## GeSbH4Cl3 (P1, no. 1)
r2SCAN+D4 results
E_f: -0.35 eV per atom